α-alumina in #167, H interstitial next to a vacancy on the O sublattice, charge 0, spin 1/2, about C1 symmetry, nucleus: Al with 1 H at 1.65 Å and 5 O at 1.85 to 2.00 Å, 3.43 Å from the atom with the most spin | DFT-HSE06 (remark: this charge is never the stable one; the isotropic part lacks core polarization) | principal ²⁷Al hyperfine coupling of smallest magnitude: 231 MHz | ²⁷Al principal hyperfine constant A_ii (middle in magnitude): 231 MHz | largest-magnitude principal value of the ²⁷Al hyperfine tensor: 265 MHz